At the PBEsol level, W solute atom at the Σ3 (112) symmetric tilt grain boundary about [1-10] in fcc Ir (solute concentration at the boundary of 1 atom/0.72 nm²) (remark: the same calculation in r2SCAN missed its lab check) shows a segregation energy from a substitutional site in bulk Ir (negative if bound) (most stable site) of 0.08 eV.